Simulation summary

When one triplet O2 molecule in porous low-k organosilicate glass (SiCOH) with two methyl groups per three Si atoms (simulated as Si27C18O45H54) (static, min.-energy site, 1 cell, d(center–nearest atom) = 2.9 Å in pristine glass, min. contact d(O···H) = 2.65 Å) is calculated with r2SCAN+rVV10 (remark: the glass is a bond-switching model; the search can miss sites where the gas takes an electron or reacts), the net Bader charge on the molecule is -0.01 e, the spin moment on the molecule normalized to the free-molecule value is 1, the intramolecular bond length is 1.224 Å, the largest single-atom displacement of the glass network is 0.15 Å and the strain energy of the glass network is 0.01 eV.
We ran r2SCAN+rVV10 on one N2 molecule in amorphous SiO2 of ordinary density, built by bond switching (at one cell's lowest site, centred 3.13 Å from the nearest atom of the undisturbed glass, closest contact N to O 3.05 Å, at rest) (remark: the glass is a bond-switching model) and found that its net Bader charge on the molecule is 0.00 e, its intramolecular bond length is 1.113 Å, its largest single-atom displacement of the glass network is 0.03 Å and its strain energy of the glass network is 0.00 eV.